First-principles data

Crystal & Symmetry & Case & Theory & Remark & Result \\
\hline
Pb$_2$ZnS$_3$ (lead zinc sulfide) & Immm, no. 71 & - & r²SCAN & - & crystallographic density D$_x$ 6.886 g/cm^3; ⟨d$_{NN}$⟩ 2.680 Å; a-axis lattice constant 3.871 Å; lattice constant b 5.854 Å; lattice constant c 12.26 Å; Zn-site bond length averaged over the 6 nearest neighbours 2.673 Å \\
Na$_2$LiInBr$_6$ (sodium lithium indium bromide) & R3, no. 146 & - & DFT-LDA & - & volume per atom 26.8 Å^3/atom \\
SrGaB$_2$O$_6$ & R$\bar{3}$, no. 148 & +1% biaxial strain parallel to (0001), zero out-of-plane strain & GGA-PBEsol & - & lowest optical-branch frequency at the BZ center (negative for an imaginary mode) 119.6 cm^-1 \\
ZnCdBr4 & P2221 & - & PET-MAD-S 1.6 (machine-learned potential) & without LO-TO splitting & highest phonon wavenumber at q = 0 (without LO–TO splitting) 222 cm^-1 \\
LaZn$_2$P$_2$ (lanthanum zinc phosphide) & I4/mmm, no. 139 & - & GGA-PBEsol & - & basal-plane ρλ 25.07 10⁻¹⁶ Ω m²; ρλ figure of merit for c-axis transport 16.76 10⁻¹⁶ Ω m²; Poisson's ratio from the Hill-averaged bulk and shear moduli 0.287; v$_L$ (polycrystal) 4.911 km s⁻¹; transverse acoustic velocity v$_T$ in polycrystalline form 2.686 km s⁻¹; Debye temperature Θ$_D$ from the average sound velocity 340.2 K \\
Ti$_3$TaRu$_4$ intermetallic & P4/mmm, no. 123 & - & r²SCAN & - & volume per atom 14.7 Å^3/atom \\
KBiSTe & R3m & - & r²SCAN & - & volume per atom 32.0 Å^3/atom \\
AgGaCl3Br & P1 & +2% uniaxial strain along [100] & r²SCAN & without LO-TO splitting & highest phonon wavenumber at q = 0 (without LO–TO splitting) 359 cm^-1 \\
SbSeBr (antimony selenobromide) & R3m, no. 160 & - & rev-vdW-DF2 & without LO-TO splitting & highest phonon wavenumber at q = 0 (without LO–TO splitting) 208 cm^-1 \\
Ca$_6$GeO$_8$ & Fm$\bar{3}$m, no. 225 & - & GGA-PBEsol & doubtful & harmonic average of the effective mass of holes over crystal directions 1.390 m_e \\
Ti$_3$Ga intermetallic & Pm$\bar{3}$m, no. 221 & - & revTPSS & - & electronic DOS in a window of about ±0.2 eV centered on the Fermi energy 0.925 states/eV per atom \\
ScTlSe$_2$ (scandium thallium selenide) & P6$_3$/mmc, no. 194 & lattice parameters set to YTlSe$_2$ values & DD-RSH-CAM & - & calculated minimum vertical band gap 2.358 eV \\
NaCaLaBr$_6$ (sodium calcium lanthanum bromide) & P3, no. 143 & - & SCAN & doubtful: it includes the strain energy of another functional's geometry & formation energy -2.29 eV atom⁻¹ \\
RbCa$_2$Cl$_5$ (rubidium calcium chloride) & Immm, no. 71 & under +3.6% shear between [010] and [100] & HSE & without LO-TO splitting & highest phonon wavenumber at q = 0 (without LO–TO splitting) 245 cm^-1 \\
CaTlO$_6$I & P312, no. 149 & - & MACE-MPA-0 (machine-learned potential) & - & formation energy -1.26 eV atom⁻¹ \\
B1 magnesium oxide & - & (110) in-plane biaxial strain of +2.4% & vdW-DF-cx & - & strain energy E$_s$ 11.96 meV/atom; average in-plane normal stress (+ tensile, − compressive) 8.158 GPa \\
MgTiIrTl intermetallic & F$\bar{4}$3m, no. 216 & - & r²SCAN & - & volume per atom 17.0 Å^3/atom \\
La$_2$Pd$_2$GaAs (lanthanum palladium gallium arsenide) & P$\bar{6}$m2, no. 187 & - & PET-OMAD-S (machine-learned potential) & - & volume per atom 22.1 Å^3/atom \\
CoSn2 & I4/mcm & -1.5% uniaxial strain along [110] & SG4 & - & electronic DOS in a window of about ±0.2 eV centered on the Fermi energy 0.485 states/eV per atom; strain energy E$_s$ 2.655 meV/atom; uniaxial stress σ (positive in tension) -3.059 GPa \\
MgHg2ZnSe4 & R3m & - & PET-OMAD-S (machine-learned potential) & - & incompressibility 51 GPa \\
beta-lithium aluminide & Fd$\bar{3}$m, no. 227 & (110) in-plane biaxial strain of +0.75% & rev-vdW-DF2 & - & volume per atom 16.3 Å^3/atom \\
K$_2$ScBiTe$_4$ (potassium scandium bismuth telluride) & P2/m, no. 10 & - & r²SCAN & - & volume per atom 35.0 Å^3/atom \\
In$_2$GaBSb$_2$P$_2$ & Pmm2, no. 25 & - & DFT-LDA & - & volume per atom 23.4 Å^3/atom \\
Zr$_2$CuGe (zirconium copper germanide) & P4/mmm, no. 123 & - & MACE-MPA-0 (machine-learned potential) & - & incompressibility 106 GPa \\